Computed values

[r2SCAN+rVV10] vitreous SiO2, one NO molecule, saddle-point configuration at one amorphous cell's Si8O8 ring bottleneck, nearest atom 2.04 Å from the center in the gas-free matrix, minimum penetrant–matrix distance N–O 2.47 Å (remark: a learned potential made the glass; the search can miss sites where the gas takes an electron or reacts): net molecular charge (Bader) = -0.04 e, spin population on the molecule normalised to that of the free molecule = 0.97, bond length r of the molecule = 1.168 Å, max. atomic displ. (host atoms) = 0.61 Å, glass strain energy = 0.42 eV